We ran r2SCAN+rVV10 on initially bare hexagonal La2O3(0001), after adsorbing 1.7 HCl per nm² (1.20 nm² cell) (remark: from a provisional projection) and found that its mean ICOHP per Cl-La bond, added Cl with 3 La neighbors is -1.91 eV and its mean Cl-La bond order (ICOBI) for added Cl bonded to 3 La is 0.30.